According to rev-vdW-DF2, the reaction AlH3(N(CH3)3)* → AlH2(N(CH3)3)* + H* on Rh(111) precovered with 1.9 acac per nm² (1.57 nm² cell, acac: acetylacetonate) has an Al-H bond length in the transition state (breaking bond) of 2.35 Å, a modulus of the imaginary harmonic frequency of the transition structure on a rigid slab of 375 1/cm, a total net Bader charge of the adsorbed species in the TS geometry of 1.36 e and a zero-point vibrational energy correction to the forward reaction barrier of -0.03 eV.

According to PBEsol, the band of the bend of CH bonded to two C and Ru (the 5th highest in wavenumber of 6 such; 2 modes per cell) at the reacting site after the step RuCp2 → Ru(C5H5)* + C5H5* on clean (110) surface of molybdenum (1.1 nm² supercell) (remark: not checked against measurements; the product may have lower forms) has an IR intensity per cell from the dynamic dipole normal to the surface of 0.0 km/mol.

At the DD-PBE0 on HSE06 geometries level, a W–C defect pair (W<sub>Hf</sub>–C<sub>O</sub>) in monoclinic hafnium oxide (#14) (charge -2, spin 1, on the O site with 4 Hf at a mean 2.20 Å, about C1 symmetry, nucleus: W with 1 C at 2.04 Å and 6 O at 2.07 to 2.23 Å, part of the defect and with the most spin) shows a site spin magnetisation (Voronoi-cell integration) of 1.382 electrons.

At the r2SCAN on HSE06 geometries level, a Si–B defect pair (Si<sub>Hf</sub>–B<sub>Si</sub>) in hafnium silicate (#141) (charge 0, spin 1/2, about C1 symmetry, nucleus: Si with 4 O at 1.57 to 1.67 Å, 3.25 Å from the atom with the most spin) (remark: a lower, rearranged state exists) shows a site spin magnetisation (Voronoi-cell integration) of 0.000 electrons.

According to HSE06, a Si vacancy with added 3 H near the interface of SiO2 on 4H-SiC(11-20) (2.3 Å deep in the 4H-SiC, measured from interface 1) (remark: one site in one model) has a net spin magnetic moment in charge state -1 of 0.00 μ_B.

At the r2SCAN on HSE06 geometries level, a Zn–Li defect pair (Zn<sub>Al</sub>–Li<sub>Al</sub>) in w-aluminum nitride (charge 0, spin 3/2, about Cs symmetry, nucleus: Al with 4 N at 1.87 to 1.89 Å, 1.89 Å from the atom with the most spin, mean of 2 alike, the lower in isotropic coupling's size of 2 such) shows a ²⁷Al C<sub>Q</sub> of 3.55 MHz and a site spin magnetisation (Voronoi-cell integration) of -0.004 electrons.

At the rev-vdW-DF2//r2SCAN+rVV10 level, the removal of one surface atom as GaBr3(g) on initially bare GaAs(110), after adsorbing 6.7 HBr per nm² (1.35 nm² cell) (remark: not checked against measurements; a rebuilt layer, which a real surface needn't reach; an upper bound) shows a lowest removal energy found among the sites, with any ligands supplied by the surface of 2.09 eV.

At the ωB97X-D3(BJ) level, gaseous WH2(CH3CH2O)Cp shows a total dipole moment of 1.75 D.

According to PBEsol, diffusion of the Ni self-interstitial along the coincidence interface of Pnma NiSi(010) with Ta-terminated WC-type TaN(0001) (5:19 heterointerface supercell, azimuthal angle 7.4°, misfit strain of 3.5% and -3% accommodated in TaN) (remark: the same calculation in r2SCAN missed its lab check; an idealized interface; the defect's lowest form includes an antisite, and might come apart) has a segregation energy of the defect from the NiSi lattice interior (negative = trapped at the boundary) of -1.15 eV.

At the HSE06 ΔSCF on r2SCAN+rVV10 geometries level, an N atom (bonded to 2 C and Si, and to Si of the surface; one of 2 alike) of intact adsorbed SiH2(NEt2)2 on bare Si(100), with buckled dimers (p(2×2)) (coverage 0.42 per nm²) (remark: not checked against measurements; partly dissociated, with a bond stretched by over 18%; at best metastable, as a reacted form is lower) shows a N 1s CLS relative to N bonded to 2 C and one Si in free bis(diethylamino)silane of 0.42 eV.

At the r2SCAN ΔSCF on r2SCAN+rVV10 geometries level, an O atom (in C4H10AlO3; bonded to 2 O) of the adsorbed product of the step O-AlEt2* + O3 → O-AlEt(CH2CH2-OOOH)* (earlier: AlEt3 monomer binds at O-H and loses Et as C2H6) on (101) surface of α-cristobalite SiO<sub>2</sub> with a single-silanol density of 4.9 nm⁻² (adsorbed at an areal density of 0.61/nm²) (remark: not checked against measurements; the product may have lower forms) shows an initial-state part of the O 1s shift (relative to O bonded to 2 O in gaseous O3) of -5.01 eV.

At the rev-vdW-DF2 level, the sublimation 1/2 Al2(C6H14NO)2(Me)4(s) → AlC8H20NO(g) (C6H14NO has SMILES CC(C)N([O-])C(C)C) (molecular crystal, space group P-1, Z = 1 in the primitive cell) (remark: this method missed its lab check on differences between like compounds; probably too high, as the crystal has no thermal expansion or disorder; a very soft mode may overstate the entropy and pressure) shows a Δ<sub>sub</sub>S at 298 K and 1 bar of 232 J/(mol K).

According to PBEsol on HSE06 geometries, O on N's site next to Si on N's site in beta-Si3N4 (P63/m) (charge -1, spin 1/2, on the N site with 3 Si at a mean 1.74 Å and the N site with 3 Si at a mean 1.74 Å, about C1 symmetry, nucleus: Si with 3 N at 1.75 to 1.76 Å and 1 Si at 2.19 Å, 2.86 Å from the atom with the most spin) has a site spin magnetisation (Voronoi-cell integration) of 0.017 electrons.

According to LAK ΔSCF on r2SCAN geometries, an O atom (neighbours Ga at 1.92 Å (which has 3 O), In at 2.19 Å (6 O), In at 2.21 Å (5 O), In at 2.42 Å (6 O); 2.7 Å from the defect) at an O vacancy (charge 0; the missing O was bonded to 2 In and 2 Ga; nearest metals Ga at 1.6 Å, Ga at 1.7 Å, In at 2.6 Å, In at 2.8 Å and Ga at 3.4 Å) in indium gallium oxide (amorphous, 2 In per 1 Ga) (remark: not checked against measurements; a learned potential made the glass; includes a lasting rearrangement of the glass) has an O 1s core-level binding energy shift relative to the O average in the defect-free film of 0.56 eV.

According to r2SCAN+rVV10, Zn-doped rutile TiO<sub>2</sub> (1 Zn on Ti sites and 1 on interstitial sites per 8 f.u.) (most stable of the configurations tested, unstressed, P1 space group) (remark: not checked against measurements; functionals give different forms of the rutile cell) has an O contribution to the valence band maximum of 0.85, a Zn contribution to the valence band maximum of 0.11, a fractional contribution of titanium to the conduction band edge of 0.93 and a fractional contribution of oxygen to the conduction band edge of 0.06.

At the HSE06 level, near-interfacial O_i defect in an a-HfO<sub>2</sub>/a-Al<sub>2</sub>O<sub>3</sub> stack (5.1 Å from interface 2 in a-Al<sub>2</sub>O<sub>3</sub>, bonded to 2 O for q = +2 and to 3 Al for q = -2, E<sub>F</sub> at the VBM of a-HfO<sub>2</sub>, relative to O<sub>2</sub> molecules) (remark: one site in one model; its depth differs with its charge; not checked against measurements) shows an E<sub>f</sub> (q = +2) of -0.47 eV and an E<sub>f</sub> (q = +1) of 0.56 eV.

At the CCSD(T)//ωB97X-D3(BJ) level, the gas-phase dissociative ionization e⁻ + GaMe2Ph → GaMe2 + Ph⁺ + 2 e⁻ (remark: not checked against measurements) shows a thermochemical threshold E<sub>th</sub>(0 K) of 12.08 eV.

At the HSE06 level, near-interface oxygen vacancy in a-La<sub>2</sub>O<sub>3</sub>/a-SiO<sub>2</sub> (3.1 Å deep in the a-La<sub>2</sub>O<sub>3</sub> layer measured from interface 1, bonded to 4 La) (remark: one site in one model) shows a net spin magnetic moment in charge state +2 of 0.00 μ_B and a nearest La–La spacing across the vacancy for q = +2 of 4.10 Å.

At the LAK on r2SCAN geometries level, a Ga atom (with a share of the trapped electrons; neighbours O at 1.92, 2.01, 2.01 and 2.11 Å; nearest metal Ga at 2.46 Å; 3.34 Å from the defect) at interstitial H (charge -1; as a hydroxyl; nearest metals Ga at 2.5 Å, Ga at 2.6 Å, Ga at 3.1 Å, Ga at 3.1 Å and Ga at 3.2 Å) in amorphous Ga2O3 (remark: such values missed their lab check; a learned potential made the glass; metals trap two of the electrons; includes a lasting rearrangement of the glass) shows a ⁷¹Ga quadrupole coupling constant (C_Q) of -15.3 MHz and an electric field gradient asymmetry parameter of 0.61.

At the PBEsol on rescaled r2SCAN geometries level, an unsupported 0.74-nm-thick nanosheet with (010) faces, made of dinickel silicide (#62) (4-atomic-layer-thick film) shows a density of states at the Fermi level of 0.714 states/(eV atom).

At the harmonic transition-state theory on r2SCAN+rVV10//rev-vdW-DF2 level, the reaction Me-amd* → CH3NC(CH3)NCH2* + H* on Ru(10-15) precovered with 3.0 O per nm² (1.35 nm² cell, Me-amd: N,N'-dimethylacetamidinate) (remark: the same calculation in rev-vdW-DF2 missed its lab check on clean surfaces' barriers) shows a log10(k<sub>f</sub>/s⁻¹) at 200 °C of 8.3, a log10(k<sub>f</sub>/s⁻¹) at 300 °C of 9.1, a log10(k<sub>f</sub>/s⁻¹) at 400 °C of 9.7 and a lg(k<sub>rev</sub>/s⁻¹) at 300 °C, site-normalised, unit coverages of 7.9.

At the r2SCAN+rVV10 with PBEsol's Born charges and ε∞ level, anatase-structured TiO<sub>2</sub>–GeO<sub>2</sub> ordered as a (001) superlattice (stacking 2/1, fully relaxed, space group C2/c, a ≤ b along ideal anatase axes, single-domain state at 0 K, cell shape and size fixed) (remark: this method missed its lab check) shows a Tr(ε<sub>static</sub>)/3 of 23.2, an out-of-plane ε<sub>s</sub> of 15.7, a zero-frequency relative permittivity along a of 27.0, a static dielectric tensor component ε<sub>bb</sub> of 27.0 and an ε<sub>c</sub>(0) of 15.7.

At the r2SCAN+rVV10 level, Pt(MeCp)Me3 adsorbed on bare hexagonal La2O3(0001) (coverage 0.83 × 10¹⁴ cm⁻², molecular state) shows a net charge of the adsorbed species by Bader partitioning of 0.00 e and an adsorbate-induced shift of the vacuum level of -0.19 eV.

According to LAK on r2SCAN geometries, an In atom (neighbours O at 2.05, 2.06, 2.06 and 2.11 Å; nearest metal Zn at 3.15 Å; 3.94 Å from the defect) at an O vacancy with one H 2.5 Å away (charge 0; as H on metal; the missing O was bonded to 1 In, 1 Ga and 1 Zn; the metals nearest to the vacant site are In at 2.0 Å, Zn at 2.2 Å, In at 2.6 Å, Ga at 3.1 Å and Zn at 3.1 Å) in amorphous InGaZnO<sub>4</sub> with a low mass density of 5.24 g cm⁻³ (remark: not checked against measurements; a learned potential made the glass; the isotropic part lacks core polarization; this form is never the stable one in HSE06) has an isotropic hyperfine constant A<sub>iso</sub> of ¹¹⁵In of 26.6 MHz, a smallest-magnitude eigenvalue of the In-115 hyperfine matrix of 25.7 MHz, an intermediate-magnitude principal value of the ¹¹⁵In hyperfine tensor of 26.4 MHz and a largest-magnitude eigenvalue of the In-115 hyperfine matrix of 27.8 MHz.